Calculated properties

- BaAlAsPO$_{8}$ in P3m1: HISS+SOC (remark: doubtful: the cell and its end members may not have kept one structure) energy of mixing from BaAlP2O8 and BaAlAs2O8 in the P-3m1 structure 11.38 meV/atom